K3RbAg2Sb2 (Pm)
functional: r2SCAN
mean Rb–neighbor distance (15 nearest neighbors): 3.941 Å
mean K–neighbor distance (15 nearest neighbors): 3.945 Å

Au2K2RbCsSb2 (Pm)
functional: r2SCAN
mean Rb–neighbor distance (15 nearest neighbors): 4.043 Å
mean Cs–neighbor distance (15 nearest neighbors): 4.028 Å